DFT results

Lu4Se5 (I4/m) | r2SCAN, from the optical spectrum | plasma energy of the free electrons: 4.14 eV
Pb$_{2}$CdAuO$_{6}$ (Cmmm, orthorhombic), wavelength: 633, thickness: 200 | PBEsol, from the optical spectrum | plasma energy of the free electrons: 2.38 eV
SrGaSi (P$\bar{6}$m2, hexagonal) | r2SCAN, from the optical spectrum | plasma energy of the free electrons: 4.11 eV
PaRu$_{3}$C (Pm$\bar{3}$m, cubic) | r2SCAN, from the optical spectrum | plasma energy of the free electrons: 3.92 eV
GaThN (P4/nmm, tetragonal) | r2SCAN+rVV10, from the optical spectrum | plasma energy of the free electrons: 5.10 eV
Li$_{2}$ZnGa (R$\bar{3}$m, rhombohedral) | r2SCAN+rVV10, from the optical spectrum | plasma energy of the free electrons: 7.13 eV
CsPt$_{2}$Bi$_{2}$ (I4/mmm, tetragonal) | r2SCAN+rVV10, from the optical spectrum | plasma energy of the free electrons: 4.41 eV
Zr2NbCN2 (P3m1), wavelength: 800, thickness: 10 | PBEsol, from the optical spectrum | plasma energy of the free electrons: 6.53 eV
rutile-type iridium oxide | r2SCAN, from the optical spectrum | plasma energy of the free electrons: 3.89 eV
ThBi$_{3}$Te (P4/nmm, tetragonal) | r2SCAN, from the optical spectrum | plasma energy of the free electrons: 4.44 eV
TaNb$_{2}$O$_{3}$ (P4/mmm, tetragonal), wavelength: 633, thickness: 10 | r2SCAN, from the optical spectrum | plasma energy of the free electrons: 5.32 eV
Ba$_{5}$Cu$_{42}$P$_{10}$ (P4/mmm, tetragonal) | r2SCAN, from the optical spectrum | plasma energy of the free electrons: 4.40 eV
Na$_{4}$SnSb$_{3}$ (Pmm2, orthorhombic) | r2SCAN+rVV10, from the optical spectrum | plasma energy of the free electrons: 2.85 eV
SrBiI (P4/nmm) | r2SCAN+rVV10, from the optical spectrum | plasma energy of the free electrons: 5.06 eV
TlPbTe$_{2}$Cl$_{2}$ (P$\bar{1}$, triclinic) | r2SCAN+rVV10, from the optical spectrum | plasma energy of the free electrons: 5.20 eV
Tl$_{5}$O$_{2}$ (R3m, rhombohedral) | r2SCAN, from the optical spectrum | plasma energy of the free electrons: 3.55 eV
Bi2 Sr1 Zn1 (#139) | r2SCAN, from the optical spectrum | plasma energy of the free electrons: 4.08 eV
Hg$_{3}$B$_{2}$F$_{7}$ (R$\bar{3}$m, rhombohedral) | r2SCAN+rVV10, from the optical spectrum | plasma energy of the free electrons: 2.47 eV
Sr$_{2}$TaReO$_{6}$ (Fm$\bar{3}$m, cubic) | r2SCAN, from the optical spectrum | plasma energy of the free electrons: 3.42 eV
SrIn$_{3}$ (P6$_{3}$/mmc, hexagonal) | r2SCAN, from the optical spectrum | plasma energy of the free electrons: 5.17 eV
B2 YRh | r2SCAN, from the optical spectrum | plasma energy of the free electrons: 4.71 eV
LiMgPd$_{2}$Sb$_{2}$ (P$\bar{4}$m2, tetragonal) | r2SCAN, from the optical spectrum | plasma energy of the free electrons: 6.59 eV
Au$_{4}$Cd (I4/m, tetragonal) | r2SCAN, from the optical spectrum | plasma energy of the free electrons: 8.66 eV
NaBaNiGa (Cmcm, orthorhombic), wavelength: 633, thickness: 10 | PBEsol, from the optical spectrum | plasma energy of the free electrons: 2.75 eV